Calculated properties

crystal  space group  method  remark  result
Mg2Pd5P2(001) surface  P4/mmm, tetragonal  DFT-PBEsol  -  surface energy 1.2 J/m2
SnSe(100) (Pnma) covered by Mg3Sb2(01-11), lattice match 2  -  r2SCAN+rVV10  -  work of separation 0.221 J/m²; shortest distance across 3.17 Å; interface dipole -0.147 eV
PbO(100)/triclinic HfZrO4(110) [baddeleyite (110)] junction  -  r2SCAN+rVV10 with HSE06 band edges  -  valence offset (film less substrate) 0.631 eV; conduction offset (film less substrate) -1.84 eV
ZrTe(11-20) covered by Ir(110), lattice match 3  -  r2SCAN+rVV10  -  work of separation 3.79 J/m²; shortest distance across 2.53 Å; contact potential 1.54 eV
Fe(111) deposited on Cs2ZrCl6(111)  -  r2SCAN+rVV10 with HSE06 band edges  this method failed a lab check: a barrier's change between two metals on one substrate  electron barrier 0.542 eV; hole barrier 4.38 eV
LiF(100)/InP(110) junction  -  r2SCAN+rVV10 with HSE06 band edges  -  valence offset (film less substrate) -5.00 eV; conduction offset (film less substrate) 5.46 eV
YZr4N2  R-3m, rhombohedral  DFT (r2SCAN)  -  density 6.39 g/cm³; energy above competing phases 87 meV/atom; cohesive energy 6.30 eV/atom; states at Fermi level 0.69 per eV per atom
Rh/amorphous ZrO2 interface  -  r2SCAN with HSE06 band edges  a learned potential made the glass; doubtful  hole barrier 3.15 eV